Simulation summary

monoclinic Sr6La3Cu3Ti3O20 (Cm) | r2SCAN | electron effective mass mn* (density of states): 5.3 m0 | CB effective density of states at 300 K: 3.1e+20 per cm³ | energy distance to the next-lowest conduction band with the same spin orientation: 0.29 eV | effective hole mass: 0.89 m0 | density-of-states mass md* for holes: 1.7 m0 | Nv at 300 K: 5.6e+19 per cm³
monoclinic Pa2MgSb2N2 (C2/m) | r2SCAN | electron effective mass mn* (density of states): 5.6 m0 | CB effective density of states at 300 K: 3.3e+20 per cm³ | energy separation to the next conduction band: 0.08 eV | effective hole mass: 0.59 m0 | density-of-states mass md* for holes: 0.99 m0 | Nv at 300 K: 2.5e+19 per cm³
SrBi2SnS6 (R3) | r2SCAN+rVV10 | electron effective mass mn* (density of states): 4.2 m0 | CB effective density of states at 300 K: 2.1e+20 per cm³ | energy separation to the next conduction band: 0.80 eV | effective hole mass: 0.74 m0 | density-of-states mass md* for holes: 0.73 m0 | Nv at 300 K: 1.6e+19 per cm³
Li2PmYS4 (P2/m) | r2SCAN | electron effective mass mn* (density of states): 0.82 m0 | CB effective density of states at 300 K: 1.9e+19 per cm³ | energy separation to the next conduction band: 0.05 eV | effective hole mass: 0.98 m0 | density-of-states mass md* for holes: 2.5 m0 | Nv at 300 K: 9.8e+19 per cm³
LaTiSe3 (Pnma) | r2SCAN | electron effective mass mn* (density of states): 3.7 m0 | CB effective density of states at 300 K: 1.8e+20 per cm³ | energy distance to the next-lowest conduction band with the same spin orientation: 0.00 eV | effective hole mass: 3.3 m0 | density-of-states mass md* for holes: 8.1 m0 | Nv at 300 K: 5.7e+20 per cm³
tetragonal LaCeO2I2 (P4mm) | r2SCAN+rVV10 | electron effective mass mn* (density of states): 2.2 m0 | CB effective density of states at 300 K: 8.5e+19 per cm³ | energy distance to the next-lowest conduction band with the same spin orientation: 0.21 eV | energy of the opposite-spin conduction band minimum above the CBM: 0.57 eV | effective hole mass: 41 m0 | density-of-states mass md* for holes: 13 m0
orthorhombic KZnPuTe3 (Cmcm) | r2SCAN+rVV10 | electron effective mass mn* (density of states): 4.9 m0 | CB effective density of states at 300 K: 2.7e+20 per cm³ | energy distance to the next-lowest conduction band with the same spin orientation: 0.02 eV | energy of the opposite-spin conduction band minimum above the CBM: 1.09 eV | effective hole mass: 0.50 m0 | density-of-states mass md* for holes: 0.42 m0
tetragonal Na2USiO6 (I41/acd) | r2SCAN | electron effective mass mn* (density of states): 47 m0 | CB effective density of states at 300 K: 8.1e+21 per cm³ | energy separation to the next conduction band: 0.00 eV | effective hole mass: 7.3 m0 | density-of-states mass md* for holes: 8.4 m0 | Nv at 300 K: 6.1e+20 per cm³